Calculated properties

formula & case & theory & remark & calculated change in the band gap on doping (between the host-like band edges) [eV] \\
\hline
c-Ge (Fd-3m) at a substitutional Ga doping level of 6.8×10²⁰ cm⁻³ (atomic fraction 1.56%) & periodic array of neutral dopants, at the undoped r2SCAN lattice, no spin-orbit coupling, conduction band edge taken at L & HSE06 on r2SCAN geometries & this method missed its lab check; the band edge that is followed isn't the host's outermost in this method & -0.048 \\
GaAs (F-43m) with Se on 6.25% of the As sites (1.4×10²¹ cm⁻³) & periodic array of neutral dopants, at the undoped r2SCAN lattice, no spin-orbit coupling & HSE06 on r2SCAN geometries & this method missed its lab check & -0.062 \\
4H-SiC (P63mc) with Al on 1.56% of the C sites (7.6×10²⁰ cm⁻³) & periodic array of neutral dopants, site beside 4 Si (hexagonal), at the undoped r2SCAN lattice, site symmetry 3m, no spin-orbit coupling & TASK on r2SCAN geometries & not checked against measurements; another form is close in energy, and other methods may prefer it & 0.108 \\
β-Ga2O3 (space group C2/m) doped with 9.5×10²⁰ cm⁻³ H substituting for 1.67% of the O & periodic array of neutral dopants, site beside 3 Ga (1 of them tetrahedral), at the undoped r2SCAN lattice, site symmetry m, no spin-orbit coupling & HSE06 on r2SCAN geometries & this method missed its lab check; another form is close in energy, and other methods may prefer it & 0.031 \\
Si3Ge (P-4m2) doped with indium to 1.9×10²⁰ cm⁻³ (1.56% of the germanium sites) & ordered alloy, periodic array of neutral dopants, at the undoped r2SCAN lattice, no spin-orbit coupling & LAK on r2SCAN geometries & the same calculation in HSE06 missed its lab check & -0.071 \\
SnO2 (P42/mnm) heavily doped with Si to 1.7×10²¹ cm⁻³ (6.25% substitution of Sn) & periodic array of neutral dopants, at the undoped r2SCAN lattice, no spin-orbit coupling & HSE06 on r2SCAN geometries & this method missed its lab check & -0.263 \\
ZnO (P63mc) with Cd on 2.78% of the Zn sites (1.2×10²¹ cm⁻³) & periodic array of neutral dopants, at the undoped r2SCAN lattice, no spin-orbit coupling & TASK on r2SCAN geometries & the same calculation in HSE06 missed its lab check & -0.060 \\
InGaZnO4 (R3m) with Mg on 6.25% of the Zn sites (7.7×10²⁰ cm⁻³) & crystal with Ga and Zn in separate layers, periodic array of neutral dopants, at the undoped r2SCAN lattice, no spin-orbit coupling & TASK on r2SCAN geometries & the same calculation in HSE06 missed its lab check & 0.060 \\
Se-site-doped 2H-WSe2 (P63/mmc) with an atomic ratio P/(Se + P) of 1.56% (5.0×10²⁰ cm⁻³) & bulk layered crystal, periodic array of neutral dopants, at the undoped r2SCAN+rVV10 lattice, no spin-orbit coupling & r2SCAN on r2SCAN+rVV10 geometries & the same calculation in HSE06 missed its lab check & -0.059 \\
c-Ge (Fd-3m) at a substitutional Sb doping level of 8.1×10²⁰ cm⁻³ (atomic fraction 1.85%) & periodic array of neutral dopants, at the undoped r2SCAN lattice, no spin-orbit coupling, conduction band edge taken at L & TASK on r2SCAN geometries & the same calculation in HSE06 missed its lab check; the band edge that is followed isn't the host's outermost in this method & -0.009 \\
GaAs (F-43m) with Sn on 6.25% of the Ga sites (1.4×10²¹ cm⁻³) & periodic array of neutral dopants, at the undoped r2SCAN lattice, no spin-orbit coupling & LAK on r2SCAN geometries & the same calculation in HSE06 missed its lab check & -0.066 \\
β-Ga2O3 (space group C2/m) doped with 6.3×10²⁰ cm⁻³ H substituting for 1.11% of the O & periodic array of neutral dopants, site beside 3 Ga (1 of them tetrahedral), at the undoped r2SCAN lattice, site symmetry m, no spin-orbit coupling & LAK on r2SCAN geometries & the same calculation in HSE06 missed its lab check; another form is close in energy, and other methods may prefer it & 0.079 \\
Sn-doped In2O3 (Ia-3, 6.25% of In sites substituted, 1.9×10²¹ cm⁻³) & periodic array of neutral dopants, site beside 6 O, at the undoped r2SCAN lattice, site symmetry -3, no spin-orbit coupling & LAK on r2SCAN geometries & the same calculation in HSE06 missed its lab check; another form is close in energy, and other methods may prefer it & -0.060 \\
GaN (space group P63mc) with 1.39% Se occupancy of the N sites (6.1×10²⁰ Se atoms per cm³) & periodic array of neutral dopants, at the undoped r2SCAN lattice, no spin-orbit coupling & TASK on r2SCAN geometries & the same calculation in HSE06 missed its lab check & -0.020 \\
F-43m SiGe host with aluminum incorporated at 3.12% of the silicon lattice positions (7.3×10²⁰ cm⁻³) & ordered alloy, periodic array of neutral dopants, at the undoped r2SCAN lattice, no spin-orbit coupling & DFT (r2SCAN) & the same calculation in HSE06 missed its lab check & -0.046 \\
hexagonal ZnO (P63mc) with Sr substituting for 2.78% of the Zn atoms (1.2×10²¹ cm⁻³) & periodic array of neutral dopants, at the undoped r2SCAN lattice, no spin-orbit coupling & LAK on r2SCAN geometries & the same calculation in HSE06 missed its lab check & 0.076 \\